First-principles data

Q: What does CCSD(T)//ωB97X-D3(BJ) give for gaseous SnH3I (name: trihydridoiodotin) (remark: not checked against measurements)?
A: The ionisation energy (vertical) is 9.50 eV, the adiabatic ionization energy is 9.16 eV and the EA_adiab is 0.87 eV.

Q: What does r2SCAN+rVV10 give for one Xe atom in amorphous SiN:H network in which H makes up 20% of the atoms (Si$_{44}$N$_{62}$H$_{26}$ cell) (deepest energy well in a single cell, centered 0.73 Å from the closest atom of the undisturbed matrix, with a closest contact of 2.42 Å between Xe and H) (remark: not checked against measurements; the glass is a bond-switching model; counted from a lower form of the glass)?
A: The solution energy E$_{sol}$ (gas-phase reference, negative = bound) is 0.78 eV and the solution-energy zero-point correction ΔE$_{ZPE}$ is 0.02 eV.

Task: estimate the ωB97M-V/SMD//B3LYP-D4 result for the aqueous cleavage of the Si-O bond of Si-OH at a corner of the cage Si4O6, whose other corners bear H (a cluster model of SiO2) by HF with H3O⁺ (3 extra explicit H2O, [preassociated etchant] = 1 M, associative mechanism) (remark: this method missed its lab check).
Answer: in vacuo electronic energy contribution to the free energy of activation at 25 °C 10.0 kJ/mol, implicit solvation contribution to the free energy barrier at 25 °C -30.1 kJ/mol, ZPE part of the Gibbs barrier (25 °C) 12.4 kJ/mol, ΔH‡_thermal (25 °C, excl. ZPE) -1.7 kJ/mol and −TΔS contribution to ΔG‡ at 25 °C 59.6 kJ/mol

Q: What does r2SCAN+rVV10 give for the band of the rock of CH3 bonded to N (mixed with the rock of CH3 bonded to C; the higher in wavenumber of 2 such; 2 modes per cell) at the reacting site after the step Si-H* + Hf(NEtMe)4 → Si-Hf(NEtMe)3* + HNEtMe on (2×1)-reconstructed Si(100) surface with each dimer atom capped by a single H (cell area 1.2 nm²) (remark: the product may have lower forms)?
A: The harmonic freq. (intensity-weighted avg.) is 1241 cm-1.